When an O atom (bonded to 2 In and 2 Ga at 1.88 to 2.36 Å) in amorphous oxide of In and Ga in the atomic ratio 1:2 (defect-free, melt-quenched sample 6) is calculated with HSE06 on r2SCAN geometries (remark: such values missed their lab check; a learned potential made the glass), the quadrupole coupling C_Q of ¹⁷O is -2.54 MHz. When an additional gold atom in the amorphous Ti47N33O20 matrix (relaxed from the largest voids, site-averaged) is calculated with RPBE on r2SCAN geometries (remark: not checked against measurements; a learned potential made the glass), the solution energy (against bulk Au) is 1.78 eV. We ran LAK on r2SCAN geometries on an O atom (neighbours Ga at 1.86 Å (which has 5 O), Ga at 1.87 Å (5 O), Ga at 1.94 Å (5 O); 2.64 Å from the defect) at an O vacancy (charge 0; the missing O was bonded to 1 In, 1 Ga and 1 Zn; nearest metals In at 2.3 Å, Zn at 2.3 Å, Ga at 2.6 Å, Ga at 2.6 Å and Zn at 3.2 Å) in amorphous 1:4:1 indium-gallium-zinc oxide (remark: such values missed their lab check; a learned potential made the glass; it may ionize in a larger cell; includes a lasting rearrangement of the glass; the sign means little, as η is near 1) and found that its quadrupole coupling C_Q of ¹⁷O is -3.71 MHz and its field-gradient asymmetry η is 0.89. When the W(110) surface reaction step Al(CH3)3F(s) + WF5(s) → Al(CH3)2F(s) + W(CH3)F5(s), with (s) denoting an adsorbed surface species is calculated with r2SCAN+rVV10//rev-vdW-DF2 (remark: this method puts whole depositions too far uphill; a pose with a barely broken bond is lower; a bond is so stretched that an adsorbate may be little more than its pieces), the reaction energy (each species adsorbed separately) is 0.11 eV. We ran r2SCAN+rVV10//rev-vdW-DF2 on the reaction CCCHC(C)O* → CHCC* + CCO* on Al/Cu-terminated η2-CuAl(001) (axes b < c < a) (remark: not checked against measurements; the surface itself rearranges) and found that its reaction energy (each species adsorbed separately) is 0.83 eV. We ran r2SCAN molecular dynamics on the recoil ejection of GeH from the surface of Si0.5Ge0.5(100) surface whose Si–Ge dimers bear OH at Si and H at Ge, zigzagging across the row (kick along the outward normal to the group GeH as a whole, which has 2 Ge-Ge and 1 Ge-Si bonds to the surface and whose Ge lies 2.09 Å below the highest atom, 1.22 nm² cell at 0 K, one trajectory after a recoil of 8.068 eV, the departing fragment being the kicked atoms with any ligands that hung on them, less any that have broken away) and found that its kinetic energy of the departing fragment along the normal (at 138.87 fs) is 0.91 eV and its kinetic energy of the departing fragment along the normal (at 173.37 fs) is 0.77 eV. When CH2CHCH2/NiAl(100) adlayer system with Al termination (in-plane cell area 1.0 nm²) is calculated with r2SCAN+rVV10//rev-vdW-DF2 (remark: not checked against measurements), the mean formation energy per adsorbate (1.0 per nm², against CH4(g) and H2(g)) is 1.59 eV, the mean formation energy per adsorbate (2.0 per nm², against CH4(g) and H2(g)) is 1.65 eV, the mean formation energy per adsorbate (3.0 per nm², against CH4(g) and H2(g)) is 1.72 eV, the mean formation energy per adsorbate (4.0 per nm², against CH4(g) and H2(g)) is 1.78 eV, the mean formation energy per adsorbate (5.0 per nm², against CH4(g) and H2(g)) is 2.17 eV and the mean formation energy per adsorbate (6.0 per nm², against CH4(g) and H2(g)) is 2.54 eV. When interstitial H near the Si(111)/SiO2 interface (bonded to 2 Si (charge +1) or 1 Si (charge -1), 0.8 Å into Si from interface 1) is calculated with r²SCAN (remark: one site in one model; a metastable level in HSE06; the same calculation in HSE06 missed its lab check), the transition level above valence band of Si (+1/0) is 0.75 eV.